First-principles data

Formula  Space group  Theory  Remark  Total magnetic moment per atom [Bohr magnetons per atom]
KCu9Si4  #140  r2SCAN  -  0.0
TbMn4Si2  #65  r2SCAN  4f moments left out  0.0
Pd5SnSe2  #139  r2SCAN+rVV10  -  0.0
K6Pb2O5  #2  r2SCAN  -  0.0